monoclinic Ta2CrC3 (C2/m) (on the lattice of Ta2WC3) was studied in DFT (PBE), where its DOS within ~0.4 eV of E_F equals 0.293 states/eV per atom, its spin polarization near the Fermi level equals -5.61 % and its largest on-site spin moment equals 2.504 μ_B.